Simulation summary

crystal & symmetry & system & expt. & theory & remark & result \\
\hline
Be & P63/mmc & - & a = 2.27, c = 3.59 Å (hcp, 298 K), density 1.85 g/cm³ (HCP, 298 K) & PBEsol & - & length of lattice vector a 2.258 Å; unit-cell parameter c 3.558 Å; ρ 1.905 g/cm3; mean NN distance 2.206 Å; mean Be–neighbor distance (12 nearest neighbors) 2.232 Å \\
orthorhombic La$_2$YNbO$_7$ & Ama2, #40 & - & - & PBE & - & directional harmonic mean hole mass ⟨1/m$_h$*⟩⁻¹ 1.616 m0 \\
monoclinic Hg$_3$O$_2$Cl$_2$ & P2$_1$/c, #14 & (001) face, d$_{slab}$ = 9.6 Å & - & PBE & doubtful: the cells may differ in a second way, such as a distortion that only some of them made, so their differences needn't come from the stated change & surface energy per unit area 0.0 J/m^2 \\
c-Na$_3$SbS$_4$ & - & (001) face, d$_{slab}$ = 10.7 Å & - & r²SCAN & - & IP 6.5 eV \\
rhombohedral As$_3$P & R$\bar{3}$m, #166 & (10$\bar{1}$1) face, d$_{slab}$ = 5.4 Å & - & HSEsol & - & calculated E$_g$ 0.5 eV \\
rhombohedral RbO$_3$Br & R3m, #160 & (11$\bar{2}$0) face, d$_{slab}$ = 12.3 Å & - & WC & - & IP 6.6 eV \\
BaLaFe2O6 & Fm-3m & - & - & r²SCAN & - & electronic DOS in a window of about ±0.4 eV centered on the Fermi energy 0.209 states/eV per atom; near-E$_F$ spin polarization -0.09 %; largest local spin magnetic moment μ$_{spin}$ 3.480 μ_B \\
CoGa & - & slab cut parallel to the (110) plane, about 12 Å thick, with aluminum in place of the outermost gallium & - & r²SCAN & - & electron work function 4.9 eV \\
orthorhombic Pd$_5$PtGe$_3$ & Amm2, #38 & - & - & PET-OMat-S (machine-learned potential) & - & formation enthalpy -0.5 eV per atom \\
triclinic ordered InP$_{0.75}$As$_{0.25}$ & P1, #1 & Pb substituting for In (site 1 of 4), on 1 of 16 sublattice sites & - & HSE06 & doubtful & net spin magnetisation per cell 0.000 μ_B; largest local spin magnetic moment μ$_{spin}$ 0.000 μ_B \\
trigonal Sn$_2$SiGe$_3$ & P3m1, #156 & - & - & PBEsol & - & wavenumber of the lowest-lying optical phonon at the Brillouin zone centre (negative if imaginary) 40.30 cm⁻¹ \\
Mo4Se5S3 & Cm & neutral Se vacancy (site 2 of 5), 24-atom cell & - & r2SCAN+D3(BJ) & - & average outward breathing displacement of the defect's nearest neighbours -0.046 Å; largest atomic shift in the host crystal 0.088 Å \\
Ba2TiSnO6 & Pmm2 & Cl substituting for O (site 5 of 5), 1 in 24 & - & r2SCAN+D3(BJ) & - & calculated largest eigenvalue gap in the neighborhood of the Fermi level 1.779 eV; calculated energy of the lowest unoccupied state relative to the highest occupied state 0.000 eV \\
mackinawite (FeS) & P4/nmm & sheet, 5 layers & - & rVV10 & doubtful & mean NN distance 2.184 Å; thickness excluding van der Waals radii 22.60 Å; mean spacing of neighbouring layers 5.034 Å \\
3C-SiC & F-43m & Ge substituting for Si, 1 in 16 & - & MS2 & doubtful: it includes the strain energy of another functional's geometry & substitution energy E$_{sub}$ 1.2 eV \\
IrSb3 & Im-3 & neutral Ir-on-Sb antisite, 32-atom cell & - & r²SCAN & - & calculated largest eigenvalue gap in the neighborhood of the Fermi level 0.220 eV; calculated energy of the lowest unoccupied state relative to the highest occupied state 0.220 eV \\